| formula | symmetry | case | functional | remark | result |
|---|---|---|---|---|---|
| Cs$_2$MnCl$_6$(110) slab | Fm-3m, No. 225 | t$_{film}$ = 10.7 Å | HSE06 hybrid DFT | - | calculated E$_{gap}$ 2.16 eV |
| C6NH6Br3 | P21/m | neutral C vacancy (site 6 of 6), 32-atom cell, from the pure elements | r2SCAN+D4 | doubtful: it includes the strain energy of another functional's geometry | defect formation energy 4.08 eV |
| HfTiNbTe$_6$ | Cm, No. 8 | - | DFT-LDA | doubtful: it includes the strain energy of another functional's geometry | energy relative to the composition-weighted average of Hf$_2$NbTe$_6$ and Ti$_2$NbTe$_6$ in their C2/m forms 3.414 meV per atom |
| TiPt$_2$Zn$_2$(001) slab | C2/m, No. 12 | t$_{film}$ = 4.4 Å | HSE06 hybrid DFT | - | calculated E$_{gap}$ 0.00 eV |
| SnSi$_4$CGe$_4$ | P1, No. 1 | - | r2SCAN meta-GGA | - | density ρ 4.497 g/cc; average nearest-neighbor distance 2.187 Å; lattice parameter along the a axis 5.426 Å; cell length b 6.555 Å; cell parameter along the c axis 6.620 Å; mean shortest distance from Si to any other atom 2.039 Å |
| Ti$_3$AgS$_6$ | P-31c, No. 163 | neutral silver on the titanium site (AgTi) (site 1 of 2), 40-atom supercell, referenced to the pure elements | r2SCAN+SOC | - | defect formation energy 5.62 eV |
| BaSn$_2$O$_3$ | Cmcm, No. 63 | - | DFT (PBEsol) | - | calculated E$_{gap}$ 0.58 eV |
| La2Pd3Ge5 | C2/c | - | HSEsol | - | mean density of states in a window of roughly ±0.4 eV centred on E$_F$ 0.279 states/eV per atom |
| Sc$_2$Co$_3$Ga | P6$_3$/mmc, No. 194 | - | DFT (PBEsol) | - | lattice parameter along the a axis 4.970 Å; cell parameter along the c axis 7.616 Å; density ρ 6.858 g/cc; average nearest-neighbor distance 2.507 Å; mean nearest-neighbour (NN) distance of gallium for a coordination number of 6 2.425 Å |
| Ba2MgUO6 | Fm-3m | F substituting for O, 1 in 18 | r2SCAN meta-GGA | - | total spin moment m$_s$ of the cell 0.999 μB; largest local magnetic moment (spin contribution) 0.821 μB |
| Ca$_4$Co$_4$SiGeN$_2$ | C2/m, No. 12 | - | MACE-MPA-0 (machine-learned potential) | - | bulk modulus B 73 GPa |
| Na$_3$GaI$_4$ | I4/mmm, No. 139 | substitutional silicon impurity at the gallium site (SiGa), 1-in-4 replacement | DFT (PBEsol) | doubtful | total spin moment m$_s$ of the cell 0.333 μB; largest local magnetic moment (spin contribution) 0.155 μB |
| Hf2TaS5Te | P3m1 | neutral S vacancy (site 4 of 5), 36-atom cell, from the pure elements | PET-OMat-S (machine-learned potential) | doubtful: it includes the strain energy of another functional's geometry | defect formation energy 3.55 eV |
| AgBaO$_6$SbSr | I$\bar{4}$, no. 82 | - | MACE-MPA-0 (machine-learned potential) | - | enthalpy of formation -1.84 eV atom⁻¹ |
| Pt$_5$Cu(100) slab | C2/m, No. 12 | t$_{film}$ = 11.6 Å | optB88-vdW | - | work function Φ 6.01 eV |
| ZrFe$_4$Al$_8$ | I4/mmm, No. 139 | neutral iron on the aluminum site (FeAl) (12-fold site), 26-site supercell | DFT (PBEsol) | - | mean outward displacement of first-shell atoms from the defect site -0.042 Å; maximum atomic displacement in the host lattice 0.137 Å |
| V$_6$AlGe | Pm-3, No. 200 | substitutional gallium impurity at the germanium site (Ga$_\text{Ge}$), 1-in-4 replacement | r2SCAN meta-GGA | - | mean density of states in a window of roughly ±0.4 eV centred on E$_F$ 1.190 states/eV per atom; spin polarization near the Fermi level -17.22 %; total spin moment m$_s$ of the cell 10.65 μB; largest local magnetic moment (spin contribution) 0.403 μB |
| ordered Cs$_{1.5}$Na$_{1.5}$As | R-3m, No. 166 | substitutional cadmium impurity at the sodium site (CdNa), 1-in-12 replacement | r2SCAN meta-GGA | doubtful | total spin moment m$_s$ of the cell 0.220 μB; largest local magnetic moment (spin contribution) 0.004 μB |
| ordered Hf$_{0.75}$Ti$_{0.25}$Te$_2$ | R-3m, No. 166 | 2D sheet, 1 layer thick | r2SCAN+D3(BJ) | - | work function Φ 4.92 eV |
| corundum-type Ti$_2$O$_3$ | - | substitutional vanadium impurity at the titanium site, 1-in-16 replacement | r2SCAN meta-GGA | - | lattice parameter along the a axis 5.079 Å; cell parameter along the c axis 13.84 Å; avg. dopant–NN distance (6 neighbors) 2.064 Å; change in average atomic volume -0.134 % |
| MoCo2 | Cmcm | - | SevenNet-l3i5 (machine-learned potential) | - | volume 12.2 Å3/atom |
| CaRhIrSn$_2$ | P4/nmm, No. 129 | - | vdW-DF3-opt1 | doubtful: it includes the strain energy of another functional's geometry | enthalpy of formation -0.55 eV atom⁻¹ |
| V$_3$Al(110) slab | P4/mmm, No. 123 | t$_{film}$ = 6.5 Å | DFT-LDA | doubtful: it includes the strain energy of another functional's geometry | specific surface energy 2.66 J/m² |
| Cr$_3$GaTiSe$_8$ | R3m, No. 160 | neutral native selenium interstitial (Se$_\text{i}$), 26-site supercell | r2SCAN+rVV10 | - | total spin moment m$_s$ of the cell 17.99 μB; largest local magnetic moment (spin contribution) 3.012 μB |